DFT results

According to GGA-PBEsol, orthorhombic Cd2MgSSe2 (Immm, no. 71) has a Voigt–Reuss–Hill shear modulus of 37.25 GPa, an aggregate Young's modulus Y (VRH) of 95.64 GPa, a VRH Poisson's ratio of 0.284, a polycrystalline P-wave velocity of 4.604 km s⁻¹, a polycrystalline shear wave velocity of 2.530 km s⁻¹ and a Debye temperature (elastic) of 304.9 K. At the PET-MAD-S 1.6 (machine-learned potential) level, tetragonal Pt2SrZr (P4/mmm, no. 123) shows a Voigt–Reuss–Hill shear modulus of 35.55 GPa, an aggregate Young's modulus Y (VRH) of 94.14 GPa, a single-crystal elastic constant C11 of 139.6 GPa, a single-crystal elastic constant C12 of 85.18 GPa, a single-crystal elastic constant C13 of 49.55 GPa and a single-crystal elastic constant C33 of 155.9 GPa.